Calculated properties

TiSbSe4 (C2/m, #12), nanosheet, 1L by rVV10 => vacuum work function 5.75 eV
(0 0 1) AgRu5Y6 surface (Immm, #71), 21.5 Å thick film by TASK => vacuum work function 3.14 eV
Pd5Ni (P4/mmm), (110) surface, 7.7 Å film by HISS => vacuum work function 4.92 eV
(0 0 1) SnRu6Hf5 surface (Immm, #71), 6.8 Å thick film by r2SCAN => vacuum work function 4.53 eV
VIrGa, (10-10) film, about 12 Å thick (on the ordered crystal's own axes), with Si for the outermost Ga by HSE06 (remark: doubtful) => vacuum work function 4.31 eV
(1 1 0) GaCoMnNb surface (F-43m, #216), 10.4 Å thick film by PBEsol => vacuum work function 4.62 eV
(1 1 0) NbTi2C2N surface (I4mm, #107), 13.0 Å thick film by PBEsol => vacuum work function 3.65 eV
(1 1 0) GaCoGe surface (F-43m, #216), 5.9 Å thick film by LDA => vacuum work function 4.78 eV
(11-20) Al2CoTi surface (R-3m, #166), 4.1 Å thick film by r2SCAN => vacuum work function 4.02 eV
(1 1 0) La3NTeSe surface (P21/m, #11), 7.6 Å thick film by HSE06 => vacuum work function 2.46 eV
(1 1 0) AlZnAgSc surface (F-43m, #216), 4.5 Å thick film by PBEsol => vacuum work function 4.20 eV
(1 0 0) AlGa2Ta surface (I4/mmm, #139), 15.2 Å thick film by r2SCAN => vacuum work function 4.29 eV
(1 0 0) GaZnTiZr surface (I-4m2, #119), 6.2 Å thick film by LDA => vacuum work function 3.54 eV
(1 0 0) SnHf8 surface (I4/mmm, #139), 18.9 Å thick film by vdW-DF-C09 => vacuum work function 3.09 eV
(1 0 0) AlTaB surface (Cmcm, #63), 9.9 Å thick film by r2SCAN => vacuum work function 4.50 eV
(1 1 0) SnCoMn2 surface (F-43m, #216), 8.4 Å thick film by HSE06 => vacuum work function 4.36 eV